At the PBEsol (partly with r²SCAN force constants) + T-matrix and Boltzmann transport level, S at the Ge position (SGe) in zincblende Ge₀.₅Si₀.₅ (modeled as ordered, uncharged defects at 1E20/cm³) (remark: the same calculation in r2SCAN missed its lab check; rough, as its electronic state depends on the k-points; the real, disordered material conducts heat much less well; the force constants are rough) shows a mean phonon-defect scattering rate τ⁻¹ at 0.5 THz from the mass perturbation V_M alone of 0.0037 ns⁻¹, a mean phonon-defect scattering rate τ⁻¹ at 1 THz from the mass perturbation V_M alone of 0.061 ns⁻¹, a mean phonon-defect scattering rate τ⁻¹ at 1.5 THz from the mass perturbation V_M alone of 0.33 ns⁻¹, a mean phonon-defect scattering rate τ⁻¹ at 2 THz from the mass perturbation V_M alone of 1.4 ns⁻¹, a mean phonon-defect scattering rate τ⁻¹ at 3 THz from the mass perturbation V_M alone of 18 ns⁻¹ and a mean phonon-defect scattering rate τ⁻¹ at 4 THz from the mass perturbation V_M alone of 42 ns⁻¹. At the PBEsol (partly with r²SCAN force constants) + T-matrix and Boltzmann transport level, B at the Si position (BSi) in β-silicon nitride (P6₃/m) (uncharged, spin moment 1 μ_B per defect, 1e20 defects per cm³) (remark: the same calculation in r2SCAN missed its lab check; leaves out scattering by the defect's spin or reorientation; this method makes the pure crystal's conductivity far too high; sensitive to a small gap between the defect's levels) shows a mean phonon-defect scattering rate τ⁻¹ at 2 THz from the mass perturbation V_M alone of 0.056 ns⁻¹, a mean phonon-defect scattering rate τ⁻¹ at 3 THz from the mass perturbation V_M alone of 0.34 ns⁻¹, a mean phonon-defect scattering rate τ⁻¹ at 4 THz from the mass perturbation V_M alone of 0.77 ns⁻¹, a mean phonon-defect scattering rate τ⁻¹ at 6 THz from the mass perturbation V_M alone of 4.6 ns⁻¹, a mean phonon-defect scattering rate τ⁻¹ at 8 THz from the mass perturbation V_M alone of 16 ns⁻¹ and a mean phonon-defect scattering rate τ⁻¹ at 12 THz from the mass perturbation V_M alone of 25 ns⁻¹. According to r²SCAN + T-matrix and Boltzmann transport, Ti on C's site in 3C-SiC (F-43m) (charge +1, 1 unpaired electron, Ti relaxed off the site, like an interstitial beside a vacancy, no free-carrier scattering, 1e20 defects/cm³) (remark: this method missed its lab check on dopants that give free carriers; leaves out scattering by the defect's spin or reorientation) has a mean phonon-defect scattering rate τ⁻¹ at 2 THz from the mass perturbation V_M alone of 0.12 ns⁻¹, a mean phonon-defect scattering rate τ⁻¹ at 3 THz from the mass perturbation V_M alone of 0.69 ns⁻¹, a mean phonon-defect scattering rate τ⁻¹ at 4 THz from the mass perturbation V_M alone of 2.8 ns⁻¹, a mean phonon-defect scattering rate τ⁻¹ at 6 THz from the mass perturbation V_M alone of 31 ns⁻¹, a mean phonon-defect scattering rate τ⁻¹ at 8 THz from the mass perturbation V_M alone of 100 ns⁻¹ and a mean phonon-defect scattering rate τ⁻¹ at 12 THz from the mass perturbation V_M alone of 38 ns⁻¹. At the PBEsol (partly with r²SCAN force constants) + T-matrix and Boltzmann transport level, Y on In's site in bixbyite In2O3 (Ia-3) (C2-symmetric In site, charge +2, no free-carrier scattering, 1e20 defects/cm³) (remark: the same calculation in r2SCAN missed its lab check on dopants that give free carriers) shows a mean phonon-defect scattering rate τ⁻¹ at 0.5 THz from the mass perturbation V_M alone of 0.00086 ns⁻¹, a mean phonon-defect scattering rate τ⁻¹ at 1 THz from the mass perturbation V_M alone of 0.014 ns⁻¹, a mean phonon-defect scattering rate τ⁻¹ at 1.5 THz from the mass perturbation V_M alone of 0.072 ns⁻¹, a mean phonon-defect scattering rate τ⁻¹ at 2 THz from the mass perturbation V_M alone of 0.25 ns⁻¹, a mean phonon-defect scattering rate τ⁻¹ at 3 THz from the mass perturbation V_M alone of 1.7 ns⁻¹ and a mean phonon-defect scattering rate τ⁻¹ at 4 THz from the mass perturbation V_M alone of 6.1 ns⁻¹. At the r²SCAN + T-matrix and Boltzmann transport level, Rh at the Zn position (RhZn) in zinc oxide (ZnO) (defect conc. 1E20/cm³, zero charge, 3 unpaired e⁻) (remark: this method missed its lab check; leaves out scattering by the defect's spin or reorientation) shows a mean phonon-defect scattering rate τ⁻¹ at 1.5 THz from the mass perturbation V_M alone of 0.42 ns⁻¹, a mean phonon-defect scattering rate τ⁻¹ at 2 THz from the mass perturbation V_M alone of 2.0 ns⁻¹, a mean phonon-defect scattering rate τ⁻¹ at 3 THz from the mass perturbation V_M alone of 15 ns⁻¹ and a mean phonon-defect scattering rate τ⁻¹ at 4 THz from the mass perturbation V_M alone of 12 ns⁻¹. According to r²SCAN + T-matrix and Boltzmann transport, Co at the Al position (CoAl) in aluminum nitride (AlN) ([defect] = 1×10²⁰ cm⁻³, q = +2, ignoring scattering from mobile carriers) (remark: this method missed its lab check on dopants that give free carriers) has a mean phonon-defect scattering rate τ⁻¹ at 2 THz from the mass perturbation V_M alone of 0.18 ns⁻¹, a mean phonon-defect scattering rate τ⁻¹ at 3 THz from the mass perturbation V_M alone of 1.1 ns⁻¹, a mean phonon-defect scattering rate τ⁻¹ at 4 THz from the mass perturbation V_M alone of 4.8 ns⁻¹, a mean phonon-defect scattering rate τ⁻¹ at 6 THz from the mass perturbation V_M alone of 72 ns⁻¹, a mean phonon-defect scattering rate τ⁻¹ at 8 THz from the mass perturbation V_M alone of 55 ns⁻¹ and a mean phonon-defect scattering rate τ⁻¹ at 12 THz from the mass perturbation V_M alone of 45 ns⁻¹. At the r²SCAN + T-matrix and Boltzmann transport level, Pd on Ga's site in wurtzite GaN (P63mc) (neutral, 3 unpaired electrons, 1e20 defects/cm³) (remark: this method missed its lab check; leaves out scattering by the defect's spin or reorientation) shows a mean phonon-defect scattering rate τ⁻¹ at 1 THz from the mass perturbation V_M alone of 0.013 ns⁻¹, a mean phonon-defect scattering rate τ⁻¹ at 1.5 THz from the mass perturbation V_M alone of 0.073 ns⁻¹, a mean phonon-defect scattering rate τ⁻¹ at 2 THz from the mass perturbation V_M alone of 0.27 ns⁻¹, a mean phonon-defect scattering rate τ⁻¹ at 3 THz from the mass perturbation V_M alone of 2.3 ns⁻¹, a mean phonon-defect scattering rate τ⁻¹ at 4 THz from the mass perturbation V_M alone of 19 ns⁻¹ and a mean phonon-defect scattering rate τ⁻¹ at 6 THz from the mass perturbation V_M alone of 16 ns⁻¹. According to HSE06 (partly with r²SCAN force constants) + T-matrix and Boltzmann transport, substitutional Br (BrSi) in silicon (Si) (q = +2, 1 unpaired spin, defect density 1e20 cm⁻³, without phonon-carrier scattering) (remark: the same calculation in r2SCAN missed its lab check on dopants that give free carriers; leaves out scattering by the defect's spin or reorientation; from a small supercell, whose images affect the defect strongly; rough, as an atom is too loosely held to be harmonic) has a mean phonon-defect scattering rate τ⁻¹ at 1 THz from the mass perturbation V_M alone of 0.097 ns⁻¹, a mean phonon-defect scattering rate τ⁻¹ at 1.5 THz from the mass perturbation V_M alone of 0.60 ns⁻¹, a mean phonon-defect scattering rate τ⁻¹ at 2 THz from the mass perturbation V_M alone of 2.6 ns⁻¹, a mean phonon-defect scattering rate τ⁻¹ at 3 THz from the mass perturbation V_M alone of 61 ns⁻¹, a mean phonon-defect scattering rate τ⁻¹ at 4 THz from the mass perturbation V_M alone of 88 ns⁻¹ and a mean phonon-defect scattering rate τ⁻¹ at 6 THz from the mass perturbation V_M alone of 43 ns⁻¹. According to PBEsol (partly with r²SCAN force constants) + T-matrix and Boltzmann transport, substitutional W (WC) in carbon (C) (Fd3̄m) (charge state +2, off-center W, free-carrier scattering neglected, defect concentration 1×10²⁰ cm⁻³) (remark: the same calculation in r2SCAN missed its lab check on dopants that give free carriers; from a small supercell, whose images affect the defect strongly) has a mean phonon-defect scattering rate τ⁻¹ at 4 THz from the mass perturbation V_M alone of 30 ns⁻¹, a mean phonon-defect scattering rate τ⁻¹ at 6 THz from the mass perturbation V_M alone of 1500 ns⁻¹, a mean phonon-defect scattering rate τ⁻¹ at 8 THz from the mass perturbation V_M alone of 210 ns⁻¹, a mean phonon-defect scattering rate τ⁻¹ at 12 THz from the mass perturbation V_M alone of 71 ns⁻¹, a mean phonon-defect scattering rate τ⁻¹ at 16 THz from the mass perturbation V_M alone of 54 ns⁻¹ and a mean phonon-defect scattering rate τ⁻¹ at 24 THz from the mass perturbation V_M alone of 80 ns⁻¹. At the PBEsol (partly with r²SCAN force constants) + T-matrix and Boltzmann transport level, Sc at the Zn position (ScZn) in indium gallium zinc oxide (ZnInGaO₄) (R3m) (modeled as ordered, q = +1 defects at 1E20/cm³, no phonon scattering by electrons or holes) (remark: the same calculation in r2SCAN missed its lab check on dopants that give free carriers; the real, disordered material conducts heat much less well) shows a mean phonon-defect scattering rate τ⁻¹ at 1.5 THz from the mass perturbation V_M alone of 0.057 ns⁻¹. According to HSE06 (partly with r²SCAN force constants) + T-matrix and Boltzmann transport, B at the In position (BIn) in indium nitride (InN) (1×10²⁰ defects per cm³ in the +1 charge state, 1 unpaired spin each, B displaced from the lattice site, without phonon-carrier scattering) (remark: the same calculation in r2SCAN missed its lab check on dopants that give free carriers; leaves out scattering by the defect's spin or reorientation; from a small supercell, whose images affect the defect strongly) has a mean phonon-defect scattering rate τ⁻¹ at 0.5 THz from the mass perturbation V_M alone of 0.014 ns⁻¹, a mean phonon-defect scattering rate τ⁻¹ at 1 THz from the mass perturbation V_M alone of 0.21 ns⁻¹, a mean phonon-defect scattering rate τ⁻¹ at 1.5 THz from the mass perturbation V_M alone of 0.96 ns⁻¹, a mean phonon-defect scattering rate τ⁻¹ at 2 THz from the mass perturbation V_M alone of 2.7 ns⁻¹, a mean phonon-defect scattering rate τ⁻¹ at 3 THz from the mass perturbation V_M alone of 18 ns⁻¹ and a mean phonon-defect scattering rate τ⁻¹ at 4 THz from the mass perturbation V_M alone of 47 ns⁻¹. At the r²SCAN + T-matrix and Boltzmann transport level, N at the Sb position (NSb) in gallium antimonide (GaSb) (with 1 × 10²⁰ cm⁻³ of charge-neutral defects) (remark: this method missed its lab check) shows a mean phonon-defect scattering rate τ⁻¹ at 0.5 THz from the mass perturbation V_M alone of 0.042 ns⁻¹, a mean phonon-defect scattering rate τ⁻¹ at 1 THz from the mass perturbation V_M alone of 0.71 ns⁻¹, a mean phonon-defect scattering rate τ⁻¹ at 1.5 THz from the mass perturbation V_M alone of 6.3 ns⁻¹, a mean phonon-defect scattering rate τ⁻¹ at 2 THz from the mass perturbation V_M alone of 29 ns⁻¹ and a mean phonon-defect scattering rate τ⁻¹ at 3 THz from the mass perturbation V_M alone of 21 ns⁻¹. At the r²SCAN + T-matrix and Boltzmann transport level, Ba at the Ga position (BaGa) in β-gallium oxide (C2/m) (tetrahedrally coordinated Ga site, charge state -1, free-carrier scattering neglected, defect concentration 1 × 10²⁰ cm⁻³) (remark: this method missed its lab check on dopants that give free carriers; the longest shear waves are probably too slow) shows a mean phonon-defect scattering rate τ⁻¹ at 1 THz from the mass perturbation V_M alone of 0.083 ns⁻¹. At the PBEsol (partly with r²SCAN force constants) + T-matrix and Boltzmann transport level, C on Zn's site in zinc-blende ZnSe (F-43m) (neutral, 1e20 defects/cm³) (remark: the same calculation in r2SCAN missed its lab check; from a small supercell, whose images affect the defect strongly) shows a mean phonon-defect scattering rate τ⁻¹ at 0.5 THz from the mass perturbation V_M alone of 0.013 ns⁻¹, a mean phonon-defect scattering rate τ⁻¹ at 1 THz from the mass perturbation V_M alone of 0.25 ns⁻¹, a mean phonon-defect scattering rate τ⁻¹ at 1.5 THz from the mass perturbation V_M alone of 2.0 ns⁻¹, a mean phonon-defect scattering rate τ⁻¹ at 2 THz from the mass perturbation V_M alone of 13 ns⁻¹ and a mean phonon-defect scattering rate τ⁻¹ at 3 THz from the mass perturbation V_M alone of 41 ns⁻¹.